low-density amorphous structure of InGaZnO₄ at 5.24 grams per cubic centimetre, O atom (bonded to 2 Ga and 1 Zn; 3.08 Å from the defect) at an O vacancy with one H 2.5 Å away (charge -1; as H on metal; the missing O was bonded to 2 In and 2 Zn; the metals nearest to the vacant site are In at 1.7 Å, Zn at 1.8 Å, In at 2.1 Å, Zn at 2.3 Å and Ga at 3.4 Å) by HSE06 on r2SCAN geometries (remark: such values missed their lab check; a learned potential made the glass; it may ionize in a larger cell; metals trap two of the electrons, and in HSE06 such forms are almost never as stable as charge +1) => quadrupole coupling C_Q of ¹⁷O 5.40 MHz
amorphous mixed oxide of indium, gallium and zinc in the atomic proportions 4:1:1, O atom (bonded to 3 In and 1 Ga; 2.87 Å from the defect) at an O vacancy (charge +2; the missing O was bonded to 3 In and 1 Ga; nearest metals Ga at 2.3 Å, In at 2.6 Å, In at 2.6 Å, In at 2.6 Å and Zn at 2.7 Å) by r2SCAN (remark: such values missed their lab check; a learned potential made the glass; the sign means little, as η is near 1) => quadrupole coupling C_Q of ¹⁷O -1.60 MHz, field-gradient asymmetry η 0.92
amorphous In-Zn oxide (In:Zn = 5:1), O atom (bonded to 3 In and 1 Zn; 3.78 Å from the defect) at an O vacancy (charge 0; the missing O was bonded to 2 In and 1 Zn; nearest metals In at 1.2 Å, In at 2.1 Å, Zn at 2.2 Å, Zn at 3.1 Å and In at 3.4 Å) by LAK on r2SCAN geometries (remark: such values missed their lab check; a learned potential made the glass; the sign means little, as η is near 1) => quadrupole coupling C_Q of ¹⁷O -2.71 MHz
amorphous In-Zn-O with In:Zn = 1:1, O atom (bonded to 3 In and 1 Zn at 1.99 to 2.38 Å), pristine, quenched model 7 by LAK on r2SCAN geometries (remark: such values missed their lab check; a learned potential made the glass; the sign means little, as η is near 1) => quadrupole coupling C_Q of ¹⁷O -1.98 MHz
amorphous In-Ga-Zn oxide (In:Ga:Zn = 2:1:3), O atom (bonded to 2 In and 2 Zn at 2.05 to 2.16 Å), defect-free, quenched sample 4 by r2SCAN with semicore states (remark: such values missed their lab check; a learned potential made the glass) => quadrupole coupling C_Q of ¹⁷O 1.34 MHz
amorphous mixed oxide of indium, gallium and zinc in the atomic proportions 3:1:1, O atom (bonded to 2 In and 2 Zn; 2.65 Å from the defect) at an O vacancy holding two H (charge +2; as one H on metal and a hydroxyl; the missing O was bonded to 3 In and 1 Zn; nearest metals In at 2.1 Å, In at 2.2 Å, Zn at 2.7 Å, In at 2.7 Å and Zn at 2.9 Å) by LAK on r2SCAN geometries (remark: such values missed their lab check; a learned potential made the glass) => quadrupole coupling C_Q of ¹⁷O -2.16 MHz
am-Ga₂O₃, O atom (bonded to 3 Ga; 3.10 Å from the defect) at an O vacancy (charge 0; the missing O was bonded to 3 Ga; nearest metals Ga at 1.6 Å, Ga at 1.8 Å, Ga at 2.1 Å, Ga at 3.1 Å and Ga at 3.3 Å) by LAK on r2SCAN geometries (remark: such values missed their lab check; a learned potential made the glass) => quadrupole coupling C_Q of ¹⁷O 4.04 MHz
amorphous mixed oxide of indium, gallium and zinc in the atomic proportions 2:3:1, O atom (bonded to 1 In, 2 Ga and 1 Zn; 3.10 Å from the defect) at interstitial H (charge -1; as a hydroxyl; nearest metals Ga at 2.6 Å, Ga at 2.6 Å, Ga at 2.8 Å, Ga at 3.4 Å and Zn at 3.4 Å) by LAK on r2SCAN geometries (remark: such values missed their lab check; a learned potential made the glass; it may ionize in a larger cell; metals trap two of the electrons, and in HSE06 such forms are almost never as stable as charge +1) => quadrupole coupling C_Q of ¹⁷O -2.30 MHz
amorphous In-Zn-O with In:Zn = 1:2, O atom (bonded to 3 In and 1 Zn; 3.21 Å from the defect) at an O vacancy holding one H (charge +1; as H on metal; the missing O was bonded to 2 In and 2 Zn; nearest metals Zn at 1.9 Å, In at 2.3 Å, Zn at 2.6 Å, In at 2.7 Å and Zn at 3.1 Å) by LAK on r2SCAN geometries (remark: such values missed their lab check; a learned potential made the glass; the sign means little, as η is near 1) => quadrupole coupling C_Q of ¹⁷O 1.88 MHz
am-In₂O₃, O atom (bonded to 4 In at 2.14 to 2.27 Å), pristine, quenched model 6 by r2SCAN with semicore states (remark: such values missed their lab check; a learned potential made the glass) => quadrupole coupling C_Q of ¹⁷O -1.41 MHz
amorphous mixed oxide of indium, gallium and zinc in the atomic proportions 1:3:2, O atom (bonded to 1 In, 2 Ga and 1 Zn; to 2 In and 1 Zn without the defect; 2.91 Å from the defect) at interstitial H (charge -1; as a hydroxyl; nearest metals Ga at 2.4 Å, Zn at 2.5 Å, In at 2.6 Å, Zn at 2.8 Å and Zn at 2.8 Å) by HSE06 on r2SCAN geometries (remark: such values missed their lab check; a learned potential made the glass; metals trap two of the electrons, and in HSE06 such forms are almost never as stable as charge +1) => quadrupole coupling C_Q of ¹⁷O 3.60 MHz
amorphous In-Ga-Zn oxide (In:Ga:Zn = 3:1:2), O atom (bonded to 2 In and 2 Ga; 2.82 Å from the defect) at interstitial H (charge +1; as a hydroxyl; nearest metals In at 2.5 Å, Ga at 2.5 Å, In at 2.6 Å, In at 2.7 Å and Zn at 2.8 Å) by LAK on r2SCAN geometries (remark: such values missed their lab check; a learned potential made the glass) => quadrupole coupling C_Q of ¹⁷O -1.68 MHz